DFT results

We ran PBEsol on the (100) face of YSc2N3 [#11] (film 5.6 angstroms in thickness) and found that its surface formation energy is 2.88 J m⁻².
We ran PBEsol on the (100) face of Pt7Sn3 [#12] (film 15.2 angstroms in thickness) and found that its surface formation energy is 1.07 J m⁻².
We ran HSE06 on the (100) face of MgCdZnTe3 [#44] (film 8.9 angstroms in thickness) and found that its surface formation energy is 0.27 J m⁻².
When the (100) face of VPd7 [#139] (film 5.8 angstroms in thickness) is calculated with SevenNet-l3i5 (machine-learned potential), the surface formation energy is 1.30 J m⁻².
We ran HSE06 on the (110) surface of YbB6 [Pm-3m] (8.7 Å film) (remark: doubtful: it includes the strain energy of another functional's geometry) and found that its surface formation energy is 3.37 J m⁻².
We ran SOGGA on the (110) face of Na2LiCoH6 [#225] (film 9.9 angstroms in thickness) (remark: doubtful: it includes the strain energy of another functional's geometry) and found that its surface formation energy is 0.64 J m⁻².
When the (001) surface of ScMnGe [P4/nmm] (20.2 Å film) is calculated with r2SCAN (remark: doubtful), the surface formation energy is 1.01 J m⁻².
We ran r2SCAN on the (10-10) face of HfNiAl [#189] (film 17.7 angstroms in thickness) and found that its surface formation energy is 2.43 J m⁻².
We ran PBEsol on the (001) face of Hf4TiN4 [#87] (film 9.0 angstroms in thickness) and found that its surface formation energy is 1.75 J m⁻².
When the (001) face of NbPtAu [#63] (film 6.9 angstroms in thickness) is calculated with PBEsol, the surface formation energy is 2.16 J m⁻².
We ran r2SCAN on the (101) face of La4YIn5 [#123] (film 11.2 angstroms in thickness) and found that its surface formation energy is 1.12 J m⁻².
We ran PET-OMat-S (machine-learned potential) on the (100) face of Fe3N2 [#62] (film 11.4 angstroms in thickness) and found that its surface formation energy is 0.82 J m⁻².